HfSiO4 in I41/amd, Si on Hf's site, net spin 1 μB at charge -1 and 0 μB at charge -2 by HSE06 (remark: such values missed their lab check) → ΔE_rel at q = -1, initial geometry q = -2 1.63 eV, Huang–Rhys factor in charge state -1, starting from the geometry of charge state -2 30, effective phonon energy at charge -1, -1/-2 configuration coordinate 50 meV, ΔE_rel at q = -2, initial geometry q = -1 1.51 eV, Huang–Rhys factor in charge state -2, starting from the geometry of charge state -1 35, effective phonon energy at charge -2, -1/-2 configuration coordinate 38 meV
amorphous phase of TeO2, reaction Te-O + NH3 → Te-NH2 + H-O of one molecule with one Te-O bond, for one 2.12 Å Te–O bond selected for low product energy, attacked Te coordinated by 4 O, leaving O by 2 Te, Te–O–Te angle 141° by PBE0-D3(BJ) on r²SCAN+rVV10 geometries (remark: a learned potential made the glass; the highest of 2 saddles) → calculated band gap Eg at Γ for the transition structure 4.39 eV
rhombohedral bismuth(III) telluride in R-3m, no. 166, Bi-site Cd by r²SCAN+rVV10 with HSE06 band edges + a hydrogenic model with r²SCAN's band mass (remark: spin-orbit coupling matters here, and is left out; this method missed its lab check) → trap level Et − Ev (0/1-) 0.00 eV, trap depth Ec − Et (0/1-) 0.84 eV
hydroxylated m-HfO2(-111) surface with terminal OH, bridging OH and H2O coverages of 2.3, 2.3 and 2.3 nm⁻², C atom (in C4F5; bonded to 2 C and F; C-C 1.33 to 1.43 Å, C-F 1.36 Å) of reacted hexafluorobutadiene (split into F (on Hf) and C4F5 (on O)), adsorption density 0.76 nm⁻² by r²SCAN ΔSCF on r²SCAN+rVV10 geometries (remark: not checked against measurements; other products may be lower) → C 1s core-level shift (CLS) vs. C bonded to 2 C and F in gas-phase C4F6 -1.97 eV, initial-state part of the C 1s shift (relative to C bonded to 2 C and F in gaseous C4F6) -0.93 eV, final-state (screening) part of the C 1s shift (relative to C bonded to 2 C and F in gaseous C4F6) -1.04 eV
metathesis reaction MoBr4 + SiH2I2 → MoBr3I + SiH2BrI in the gas phase by ωB97X-D3(BJ) → internuclear separation of the reacting Mo–Br bond in the first reactant 2.36 Å, Mayer bond order of the first reactant's reacting molybdenum–bromine bond 1.17, atomic charge of Mo in the first reactant from Hirshfeld population analysis 0.49 e, r(Si-I) for the reacting bond of reactant 2 2.41 Å, MBO of the reacting Si–I bond in reactant 2 1.18, Si Hirshfeld charge (reactant 2) 0.24 e
zinc-blende InP in F-43m, Be on In's site next to P on In's site, charge -1, Cs symmetry, local vibrational mode: the 3rd highest of 13 found about its light atoms by RPBE at r²SCAN's lattice (remark: further local modes may be missing; the cell may be too small) → harmonic frequency calculated in the 64-atom host supercell with one k-point 471 1/cm
thermal atomic layer deposition of MoSi2 on the Si-terminated (10-11) surface of hexagonal MoSi2 using sequential MoCl4, Si2Cl6 and H2 pulses, doses: 10 Pa for 2 s then 100 Pa for 10 s then 100 Pa for 10 s, with 5 s purges by a mean-field microkinetic model on r²SCAN+rVV10//rev-vdW-DF2 (worse than guessing on published processes) (remark: this model missed its lab check; some by-products' volatility is assumed; saturation is unsure, as dense layers rebuild the surface; self-limited growth, off the film's composition) → net per-cycle Mo growth at 300 °C 1.0 atoms/nm², net per-cycle Si growth at 300 °C 0.00 atoms/nm², net per-cycle Mo growth at 400 °C 1.4 atoms/nm², net per-cycle Si growth at 400 °C 0.00 atoms/nm²
IrO2 (iridium dioxide) in P42/mnm, no. 136, vanadium diffusion by exchange with a vacancy, replacing iridium, with an iridium-site vacancy as its partner by RPBE on r²SCAN geometries (remark: not checked against measurements; activation energies built on it missed their lab check) → migration energy for three-dimensional diffusion 4.44 eV, highest transition-state energy among the impurity hops, referenced to the ground-state impurity–vacancy complex 3.16 eV
gas-phase ligand exchange Co(Me-amd)2 + Al(CH3)3 → Co(Me-amd)(CH3) + Al(Me-amd)(CH3)2, Me-amd: N,N'-dimethylacetamidinate by ωB97M-V//ωB97X-D3(BJ) (remark: not checked against measurements) → enthalpy of TS 1 of 2 at 298 K relative to the separated reactants, quartet surface -103.5 kJ/mol
zinc blende boron nitride, pair made of N-site C and N-site C, most stable geometry for each charge state by r2SCAN (remark: not checked against measurements) → lowest principal value of the elastic dipole tensor for q = +1, EF = E_VBM (positive = expansive) -1.2 eV, P2 (principal elastic dipole components ordered P1 ≤ P2 ≤ P3, positive = expansive), q = +1, EF = E_VBM 15.1 eV, P_max(q = +1, EF = E_VBM), largest eigenvalue of the elastic dipole tensor (positive = expansion) 16.0 eV
a-InZnO (In:Zn = 1:5), Zn atom (bonded to 4 O at 1.94 to 2.11 Å), quenched structure 5, no defects by r2SCAN (remark: such values missed their lab check; a learned potential made the glass) → ⁶⁷Zn quadrupolar coupling constant C_Q -18.9 MHz, η (EFG) 0.57
silicon (amorphous, hydrogenated, 10 at.% H, cell formula H12Si108), reaction Si-H + NH3 → Si-NH2 + H2 of one molecule with one Si-H bond, lowest among the bonds of this kind examined by PBE0-D3(BJ) on r²SCAN+rVV10 geometries (remark: the same calculation in r2SCAN+rVV10 missed its lab check on reaction energies; a learned potential made the glass; some cells of the glass have a lower form) → net reaction energy (zero at infinitely separated molecule and glass, byproduct evolved as free gas, exothermic negative) -0.45 eV
dissociation of cyclo[C(CH3)(SiH)CHCHCHCH]* into cyclo[C(CH3)(Si)CHCHCHCH]* and H* on Sc/Si-terminated ScSi(010) (c < a < b setting) by harmonic transition-state theory on RPBE//rev-vdW-DF2 → log10 of the rate constant of the forward reaction in s⁻¹ at 200 °C 9.2, log10 of the rate constant of the forward reaction in s⁻¹ at 300 °C 10.0, log10 of the rate constant of the forward reaction in s⁻¹ at 400 °C 10.5, log10 of the backward rate constant in site⁻¹ s⁻¹ at 300 °C and unit coverages 7.7
Cl-precovered Ru(0001) (5.9 Cl per nm²) with adsorbed Al(CH3)3, lateral cell area: 1.02 nm² by optB88-vdW//rev-vdW-DF2 (remark: the same calculation in rev-vdW-DF2 missed its lab check on clean surfaces; an adsorbed state may be short-lived) → adsorption energy relative to that on the clean surface (positive = destabilized) 0.47 eV
metathesis reaction TaH3F2 + BH3 → TaH4F + BH2F in the gas phase by CCSD(T)//ωB97X-D3(BJ) (remark: not checked against measurements) → reaction enthalpy ΔHr (298 K) 88.9 kJ/mol
hydroxylated monoclinic ZrO2(-111), with 4.5 bridging OH per nm², N atom (bonded to 3 C, and to Zr of the surface) of intact adsorbed NMe3, coverage 0.75 per nm² by r²SCAN on r²SCAN+rVV10 geometries → Q_Bader of N (ground state) -1.15 e, final-state partial charge on N from Bader analysis, including the charge of the core hole -1.15 e, increase in the adsorbate's Bader electron population with the core hole (an overestimate of the charge transfer) 0.14
substitutional C on the Si site near the SiO2/4H-SiC(11-20) interface, d = 0.6 Å from interface 2 into a-SiO2, first shell 1 C / 3 O by HSE06 (remark: one site in one model) → M_tot (spin) for charge state 0 0.00 μB, C–O bond length, the shortest bond of the C atom, in charge state 0 1.377 Å, intrinsic atomic orbital (IAO) partial charge of C in charge state 0 0.62 e
a-InGaZnO (In:Ga:Zn = 2:1:3), O atom (bonded to 1 In and 3 Zn; 2.58 Å from the defect) at interstitial H (charge +1; as a hydroxyl; nearest metals Zn at 2.4 Å, Zn at 2.5 Å, In at 2.5 Å, Ga at 2.7 Å and In at 2.7 Å) by r2SCAN (remark: such values missed their lab check; a learned potential made the glass; includes a lasting rearrangement of the glass) → ¹⁷O quadrupolar coupling constant C_Q 2.27 MHz, η (EFG) 0.71
PbZrO3 (lead zirconium oxide) in Pbam, no. 55, Pb-site Si, 4-fold oxygen-coordinated 4g site, mean bond distance 2.50 Å by HSE06 → nearest-neighbour distance dNN of Si (neighbour: O), charge +2 1.65 Å, Si dopant offset from the lattice site at q = +2 0.73 Å, nearest-neighbour distance dNN of Si (neighbour: O), charge 0 1.77 Å, Si dopant offset from the lattice site at q = 0 0.62 Å, nearest-neighbour distance dNN of Si (neighbour: O), charge -2 1.76 Å, Si dopant offset from the lattice site at q = -2 0.66 Å
one O atom on free-standing monolayer 1H-MoS2 with one S vacancy in the upper face, where it lands from above by r²SCAN+rVV10 → maximum guest harmonic frequency in the rigid-sheet approximation 531 1/cm, 2nd highest harmonic vibrational frequency of the guest (sheet fixed) 481 1/cm, 3rd highest guest harmonic frequency in the rigid-membrane approximation 475 1/cm
reaction of SiBrI3 with HI to form SiI4 and HBr in the gas phase by ωB97X-D3(BJ) → length of the newly formed Si–I bond in the first product 2.40 Å, Mayer bond order of the first product's new silicon–iodine bond 1.23, partial atomic charge (Hirshfeld) on Si in product 1 0.15 e, length of the newly formed H–Br bond in the second product 1.42 Å, H–Br Mayer bond order in the second product (new bond) 0.99
GeH2(OH)–SeGeH3 + H3O⁺(aq) (Ge–Se acid hydrolysis, GeSe cluster model), associative attack at 1 molar etchant, with 3 more water molecules included explicitly by LC-ωPBE-D3(BJ)/SMD//B3LYP-D4 (remark: this method missed its lab check; probably too high, as the hydronium must stay beside the bond) → Gibbs energy of activation at 25 °C taken as the largest increase from the reactants or any preceding minimum 102.1 kJ/mol, lg(k/s⁻¹) per bond from Eyring theory at 25 °C and c(etchant) = 1 mol/L -5.1
single iridium adatom on iridium (111) with germanium on a quarter of the top-layer lattice sites by transition-state theory on RPBE with r²SCAN+rVV10's prefactor (remark: not checked against measurements; the adatom is metastable, as it's lower once it enters or rearranges the surface; the adatom is partly embedded, or the surface buckles under it; the added element's arrangement is assumed) → rate constant k_hop(25 °C) per path, easiest direction 52000 s⁻¹, rate constant k_hop(100 °C) per path, easiest direction 2e+06 s⁻¹
WOI3(a) → WI3(a) + O(a) on the W(110) facet by harmonic transition-state theory on r²SCAN+rVV10//rev-vdW-DF2 (remark: the same calculation in rev-vdW-DF2 missed its lab check on barriers; a bond is so stretched that an adsorbate may be little more than its pieces; further bonds break past the saddle) → log10 of the backward rate constant in site⁻¹ s⁻¹ at 300 °C and unit coverages 4.0
a-GaZnO (Ga:Zn = 1:1), Zn atom (neighbours O at 1.94, 1.95 and 2.13 Å; H at 1.64 Å; nearest metal Ga at 2.99 Å; 1.64 Å from the defect) at interstitial H (charge -1; as H on metal; nearest metals Zn at 1.6 Å, Zn at 1.6 Å, Ga at 2.7 Å, Ga at 3.0 Å and Ga at 3.4 Å) by LAK on r²SCAN geometries (remark: such values missed their lab check; a learned potential made the glass; usually not the lowest form at this charge; includes a lasting rearrangement of the glass) → ⁶⁷Zn quadrupolar coupling constant C_Q 19.0 MHz, η (EFG) 0.69
gaseous MoO2(NH2)(iPr-amd), name: amido(N,N'-diisopropylacetamidinato)dioxomolybdenum by G0W0@ωB97X-D3(BJ)//ωB97X-D3(BJ) (remark: not checked against measurements) → binding energy of occupied level 7, counted from the highest, with levels of like energy grouped 11.8 eV, binding energy of occupied level 8, counted from the highest, with levels of like energy grouped 12.1 eV, binding energy of occupied level 9, counted from the highest, with levels of like energy grouped 12.3 eV, binding energy of occupied level 10, counted from the highest, with levels of like energy grouped 12.6 eV, binding energy of occupied level 11, counted from the highest, with levels of like energy grouped 12.6 eV, binding energy of occupied level 12, counted from the highest, with levels of like energy grouped 12.9 eV
amorphous In-Ga-Zn oxide (In:Ga:Zn = 2:3:1), O atom (bonded to 2 In and 1 Ga; 2.68 Å from the defect) at interstitial H (charge +1; as a hydroxyl; nearest metals Ga at 2.4 Å, Ga at 2.7 Å, Ga at 2.7 Å, Ga at 3.4 Å and In at 3.5 Å) by r2SCAN (remark: not checked against measurements; a learned potential made the glass; without the cell's charged background, about 0.2 eV higher per unit of positive charge; with the core hole its sign may differ) → initial-state O 1s core-level shift (CLS) from the mean O binding energy in the defect-free film -0.32 eV, initial-state O 1s core-level binding energy shift relative to the same atom in the defect-free structure 0.12 eV
elementary step HCOOH* → COOH* + H* on C6H6-covered Mo(110) with 1.7 preadsorbed C6H6 per nm², lateral cell area: 1.75 nm² by rev-vdW-DF2 (remark: this method missed its lab check on clean surfaces' barriers; the barrier may be too high, as the path starts above the reactants' lowest state; any barrier to entering the layer is left out) → Ea,app (from the gas-phase reactant) -1.34 eV
Si (silicon), pair made of a N interstitial defect and a Bi substitutional, most stable geometry for each charge state by DD-r²SCAN → Ω_rel for q = +2 with EF at the valence-band maximum 22.5 Å³, relaxation volume of the defect with charge +2, electron chemical potential at the CBM 17.1 Å³, lowest (most negative or least positive) strain derivative of the formation energy among defect orientations, (001) biaxial tension, charge state +2, Fermi level at the valence band maximum -258 meV/%, max. slope of formation energy vs. (001) biaxial tensile strain across orientational variants of the defect, q = +2, EF = VBM -12 meV/%, strain derivative of the defect formation energy for uniaxial stress along [110] (tensile strain positive), charge state +2, EF at the VBM, minimum over defect orientations -144 meV/%, upper limit over orientations of the formation energy vs. tensile strain slope, uniaxial stress along [110], charge +2, Fermi energy at the valence band edge 64 meV/%
Mg at the Σ3 (111)[1-10] symmetric tilt grain boundary (coherent twin) in fcc Al, substituting for Al, 2.89 solute atoms per nm² by r2SCAN (remark: the solute's site lies off the boundary plane) → minimum Mg–Al separation 2.84 Å, increase in normal expansion over the pure, solute-free grain boundary 0.07 Å
Sc-substituted rutile TiO2 (8-f.u. supercell, 2 Sc_Ti, 1 oxygen vacancy), lowest arrangement found, (110) film clamped to the lattice of IrO2, space group Imm2, the ideal rutile cell's axes a ≤ b by PBEsol (remark: not checked against measurements; for one orientation of the dopants; the film keeps a shear from its dopants' order; undoped rutile TiO2 comes out much too soft; includes local shifts around the defects) → ionic polarization P_ion (nominal charges) 12.5 μC cm⁻²
TiSi2 (titanium disilicide) in Cmcm, no. 63, Ag dissolved, chemical potentials bounded by the elemental phases or spontaneous vacancy formation, competing compounds not considered by PBEsol on r²SCAN geometries (remark: not checked against measurements) → Q_int (equilibrium, Ti-rich, from the most stable site) 6.34 eV, Q_int (equilibrium, Si-rich, from the most stable site) 5.33 eV